crystal & system & theory & remark & mean surface-adsorbate N-Ta bond length [Å] & mean q$_B$ of the largest adsorbed fragment of each molecule [e] & shift in the slab cell's dipole moment on inhibitor coverage, relative to the uninhibited surface (positive end towards vacuum counted as positive) [e Å] \\
\hline
non-crystalline Ta$_2$O$_5$ with 4.7 surface OH groups per square nanometer & full inhibitor layer of pyridine (bound by pyridine → pyridine*), 1.27 nm² supercell, coverage of 1.6 molecules/nm² & r2SCAN+rVV10 & one more molecule would fit; one patch of a glass that a learned potential made; the slab has a lower form & 2.40 & 0.09 & 0.56 \\